Calculated properties

Q: What does HSE give for the carbon–carbon complex (C_Si–C_i) in silicon (Si) (charge -1, spin 1/2, about C2v symmetry, nucleus: Si with 4 Si at 2.34 to 2.36 Å, 5.49 Å from the atom with the most spin, mean of 4 alike) (remark: the isotropic part lacks core polarization)?
A: The ²⁹Si A-tensor principal component of least magnitude is -8.72 MHz, the ²⁹Si principal hyperfine coupling constant (intermediate in magnitude) is -8.96 MHz and the ²⁹Si HF tensor principal value Aii (largest in magnitude) is -11.6 MHz.